DFT results

atomic O adsorbed on Ir(111) precovered with 7.8 CO per nm², 1.03 nm² cell / rev-vdW-DF2 / nearest surface Ir distance from adsorbate O: 2.06 angstrom